Calculated properties

Q: What does HSE06 give for Ta$_{4}$Pb$_{3}$O$_{13}$ in R3m?
A: The electronic part of the relative permittivity (ε$_{el}$) is 4.85, the min. optical phonon freq. (Γ point) is 30 cm-1 and the highest Γ-point phonon frequency including LO–TO splitting is 905 cm-1.

Q: What does r2SCAN give for Zn$_{3}$Li$_{2}$NaP$_{3}$ in Imm2?
A: The electronic part of the relative permittivity (ε$_{el}$) is 8.89.

Q: What does r2SCAN give for SrLaAlO$_{4}$ (LSAO) in I4mm?
A: The electronic part of the relative permittivity (ε$_{el}$) is 4.01, the min. optical phonon freq. (Γ point) is 123 cm-1, the highest Γ-point phonon frequency including LO–TO splitting is 714 cm-1 and the average polar-mode frequency ⟨ω⟩ is 206 cm-1.
Measurements on SrLaAlO4 (tetragonal, I4/mmm) find an electronic permittivity of 4.2 (along c, infrared reflectance).

Q: What does r2SCAN give for UO$_{3}$ (uranyl oxide) in Pm$\bar{3}$m?
A: The electronic part of the relative permittivity (ε$_{el}$) is 5.81.

Task: estimate the r2SCAN result for KAsS$_{2}$ in Cc.
Answer: electronic part of the relative permittivity (ε$_{el}$) 4.34, min. optical phonon freq. (Γ point) 37 cm-1 and highest Γ-point phonon frequency including LO–TO splitting 410 cm-1

Q: What does r2SCAN give for KTlCl2 in Fm-3m?
A: The electronic part of the relative permittivity (ε$_{el}$) is 3.54, the min. optical phonon freq. (Γ point) is 60 cm-1, the highest Γ-point phonon frequency including LO–TO splitting is 184 cm-1 and the average polar-mode frequency ⟨ω⟩ is 67 cm-1.

Q: What does HSE06 give for LuTiNbO6 in P3?
A: The electronic part of the relative permittivity (ε$_{el}$) is 4.43, the min. optical phonon freq. (Γ point) is 117 cm-1 and the highest Γ-point phonon frequency including LO–TO splitting is 801 cm-1.

Q: What does r2SCAN give for LaF$_{3}$ (lanthanum trifluoride) in R$\bar{3}$c?
A: The electronic part of the relative permittivity (ε$_{el}$) is 2.76.

Task: estimate the r2SCAN result for PdNa$_{2}$TeSe in Cmc2$_{1}$.
Answer: electronic part of the relative permittivity (ε$_{el}$) 8.27, min. optical phonon freq. (Γ point) 24 cm-1 and highest Γ-point phonon frequency including LO–TO splitting 222 cm-1

Task: estimate the r2SCAN result for KNaPdTe2 in Cmc21.
Answer: electronic part of the relative permittivity (ε$_{el}$) 7.64, min. optical phonon freq. (Γ point) 30 cm-1 and highest Γ-point phonon frequency including LO–TO splitting 203 cm-1

Task: estimate the r2SCAN result for SrSe$_{2}$C$_{2}$N$_{2}$ in C2/c.
Answer: electronic part of the relative permittivity (ε$_{el}$) 3.58

Q: What does r2SCAN give for MgCaNa$_{2}$F$_{6}$ in P2$_{1}$/c?
A: The electronic part of the relative permittivity (ε$_{el}$) is 1.95, the lowest optical phonon frequency is 36 cm-1 and the highest Γ-point phonon frequency including LO–TO splitting is 560 cm-1.